Calculated properties

Q: What does r2SCAN give for Au3GaTe2Se2 (space group Fmm2, no. 42) (1 + 1 superlattice)?
A: The density of states within about 0.4 eV of the Fermi level is 0.458 states/eV per atom.